Calculated properties

When a Zn atom (neighbours O at 1.93, 1.95 and 1.97 Å; nearest metal Zn at 2.74 Å; 1.89 Å from the defect) at an O vacancy (charge +1; the missing O was bonded to 1 In and 2 Zn; nearest metals Zn at 1.7 Å, Zn at 1.9 Å, In at 2.1 Å, Zn at 3.4 Å and Zn at 3.5 Å) in amorphous In-Zn-O with In:Zn = 1:1 is calculated with LAK on r2SCAN geometries (remark: a learned potential made the glass; this form is never the stable one in HSE06), the atomic s spin population ρ_s in the PAW sphere is 0.024 electrons, the n_p↑ − n_p↓ within the atomic PAW sphere is 0.037 electrons and the local d spin magnetization in the PAW sphere is 0.005 electrons.
When an O atom (neighbours Ga at 1.87 Å (which has 4 O), Ga at 1.88 Å (4 O), Zn at 2.03 Å (4 O); 2.4 Å from the defect) at interstitial H (charge 0; as H on metal; nearest metals Zn at 1.8 Å, Ga at 2.2 Å, In at 2.5 Å, Ga at 3.2 Å and Ga at 3.4 Å) in In-Ga-Zn oxide (amorphous, 2:3:1 metal atomic ratio) is calculated with r2SCAN meta-GGA (remark: a learned potential made the glass; the structure isn't a minimum in HSE06; this form is never the stable one in HSE06), the atomic s spin population ρ_s in the PAW sphere is 0.003 electrons and the n_p↑ − n_p↓ within the atomic PAW sphere is 0.045 electrons.
We ran LAK on r2SCAN geometries on an O atom (neighbours Ga at 1.83 Å (which has 3 O), Zn at 2.10 Å (4 O), Ga at 2.11 Å (5 O), Zn at 2.11 Å (4 O); 3.21 Å from the defect) at an O vacancy (charge +1; the missing O was bonded to 3 Ga; nearest metals Ga at 1.5 Å, Ga at 2.0 Å, Ga at 2.9 Å, Zn at 3.4 Å and Ga at 3.5 Å) in amorphous Ga-Zn-O with Ga:Zn = 2:1 (remark: a learned potential made the glass; this form is never the stable one in HSE06) and found that its atomic s spin population ρ_s in the PAW sphere is 0.005 electrons and its n_p↑ − n_p↓ within the atomic PAW sphere is 0.098 electrons.
When an O atom (neighbours Ga at 1.89 Å (which has 3 O), In at 2.22 Å (5 O), In at 2.27 Å (6 O), In at 2.36 Å (5 O); 2.65 Å from the defect) at an O vacancy (charge +1; the missing O was bonded to 3 In and 1 Ga; nearest metals Ga at 1.8 Å, In at 2.3 Å, In at 2.4 Å, In at 3.2 Å and In at 3.7 Å) in amorphous In-Ga oxide (In:Ga = 3:1) is calculated with HSE06 on r2SCAN geometries (remark: a learned potential made the glass; it may ionize in a larger cell; this form is never the stable one in HSE06), the atomic s spin population ρ_s in the PAW sphere is 0.010 electrons and the n_p↑ − n_p↓ within the atomic PAW sphere is 0.054 electrons.